* PaOSeI (space group R3m): r²SCAN shifted to the HSE06 gap with spin–orbit coupling n_o(589 nm) 3.52, refractive index for 589 nm light polarised parallel to the c-axis 3.22
* X2-Lu2SiO5: r²SCAN shifted to the HSE06 gap n (E ∥ b, λ = 589 nm) 1.81, refractive index n at 589 nm for polarisation normal to (100) 1.82, refractive index for 589 nm light polarised parallel to the c-axis 1.84 [measured: refractive index = 1.82, refractive index = 1.82 (mean index)]
* NpCdBiO6 (space group P-31c): r²SCAN shifted to the HSE06 gap with spin–orbit coupling n_o(589 nm) 2.62, refractive index for 589 nm light polarised parallel to the c-axis 2.56
* CsInC2O6 (space group R-3): r²SCAN shifted to the HSE06 gap n_o(589 nm) 1.69, refractive index for 589 nm light polarised parallel to the c-axis 1.53